Simulation summary

an unsupported 8-cation-layer (110) slab cleaved from ferroelectric o-Hf0.5Zr0.5O2 (Pca21) (polar axis: c, ordering: alternate Hf/Zr planes, surface substitution: O → 2 F, count on each face: 3 per 37 Å² cell) was studied in r2SCAN+rVV10 (remark: not checked against measurements; it may have no barrier to the lower form; only metastable), where its surface stress component parallel to the 5.06 Å lattice vector (positive = tensile) equals -1.00 N/m, its surface stress ⊥ 5.06 Å cell edge (+ tensile, − compressive) equals -1.64 N/m and its magnitude of the surface shear stress along the 5.06 Å cell edge equals 0.00 N/m.